DFT results

According to r²SCAN+rVV10, orthorhombic Ba₃VSe₅ (space group Pnma, orthorhombic) has a net magnetization of 0.00 μB per atom. At the r2SCAN meta-GGA level, monoclinic NaBa₄Lu₃H₆O₆ (space group P2₁/c, monoclinic) shows a net magnetization of 0.00 μB per atom. At the r2SCAN meta-GGA level, monoclinic Mn₂FeOs₂Ir (space group C2/m, monoclinic) shows a net magnetization of 0.01 μB per atom. According to r2SCAN meta-GGA, orthorhombic Er₂Sn₂SiTe (space group Cmcm, orthorhombic) (remark: 4f moments left out) has a net magnetization of 0.00 μB per atom. At the r2SCAN meta-GGA level, monoclinic Sc₂Zr₂N₃ (space group C2/m, monoclinic) shows a net magnetization of 0.00 μB per atom. According to r²SCAN+rVV10, Sc6Cu2O (space group P21/c) has a net magnetization of 0.00 μB per atom. According to r2SCAN meta-GGA, hexagonal LaPd₃Si₂ (space group P6/mmm, hexagonal) has a net magnetization of 0.00 μB per atom. At the r²SCAN+rVV10 level, trigonal Al₂VTe₄ (space group P3̄m1, trigonal) shows a net magnetization of 0.00 μB per atom. At the r2SCAN meta-GGA level, tetragonal Ir₆BeZnGa₄ (space group P4mm, tetragonal) shows a net magnetization of 0.00 μB per atom. According to r²SCANh, trigonal KBa₂Nb₂MoO₉ (space group P3̄m1, trigonal) has a net magnetization of 0.00 μB per atom. According to r2SCAN meta-GGA, orthorhombic Ac₅Ni₂Pd₂In (space group Cmcm, orthorhombic) has a net magnetization of 0.00 μB per atom. According to r²SCANh, Rb32HfTi7O32 (space group P1) has a net magnetization of 0.00 μB per atom. According to r2SCAN meta-GGA, cubic CsPb₂₆Se₂₆Br (space group Fm3̄m, cubic) has a net magnetization of 0.00 μB per atom. According to r2SCAN meta-GGA, rhombohedral HfTi₂HgC₂Bi (space group R3m, rhombohedral) has a net magnetization of 0.00 μB per atom. According to r2SCAN meta-GGA, rhombohedral ordered Ba₀.₂₅Ca₁.₇₅NBr (space group R3m, rhombohedral) has a net magnetization of 0.00 μB per atom. At the SCAN level, tetragonal Sc₂Al₂S₂F₇ (space group I4/mmm, tetragonal) shows a net magnetization of 0.00 μB per atom. According to r2SCAN meta-GGA, monoclinic ordered GeTe₀.₅Se₀.₅ (space group P2/m, monoclinic) has a net magnetization of 0.00 μB per atom. According to r²SCAN+rVV10, trigonal Ni₆GaTe₈Br₃ (space group P3̄m1, trigonal) (remark: the magnetic order is undecided) has a net magnetization of 0.09 μB per atom. According to r2SCAN meta-GGA, orthorhombic gadolinium oxyhydride (space group Pnma, orthorhombic) has a net magnetization of 0.00 μB per atom. According to r2SCAN meta-GGA, tetragonal TiW₂O₆ (space group P4₂/mnm, tetragonal) has a net magnetization of 0.00 μB per atom. At the r²SCAN+U level, KPb2V3O12 (space group R-3c) shows a net magnetization of 0.00 μB per atom. At the HSE06+D3 level, rhombohedral HfP₂S₆ (space group R3, rhombohedral) shows a net magnetization of 0.00 μB per atom. At the r2SCAN meta-GGA level, MgNi21Pt42Ag8 (space group P3m1) shows a net magnetization of 0.09 μB per atom. At the r2SCAN meta-GGA level, orthorhombic YPd₂Si (space group Pnma, orthorhombic) shows a net magnetization of 0.00 μB per atom. According to r2SCAN meta-GGA, tetragonal Pd₁₆SiBi₇ (space group I4/mmm, tetragonal) has a net magnetization of 0.00 μB per atom. At the r2SCAN meta-GGA level, hexagonal TaMo₂C₃ (space group P6̄2m, hexagonal) shows a net magnetization of 0.00 μB per atom. According to HSE06 hybrid DFT, orthorhombic calcium tin oxide (space group Pnma, orthorhombic) has a net magnetization of 0.00 μB per atom. At the r²SCAN+rVV10 level, tetragonal Cs₂Al₄Sb₃Te₂I (space group P4̄m2, tetragonal) shows a net magnetization of 0.00 μB per atom. According to r2SCAN meta-GGA, ScPSe (space group Pnma) has a net magnetization of 0.00 μB per atom. According to r2SCAN meta-GGA, orthorhombic Cu₂NiGe (space group Pmmn, orthorhombic) has a net magnetization of 0.00 μB per atom. At the r²SCAN+rVV10 level, Ca5Ag2Sb (space group I4/mcm) shows a net magnetization of 0.06 μB per atom. According to r²SCAN+rVV10, half-Heusler TiPtGe has a net magnetization of 0.00 μB per atom.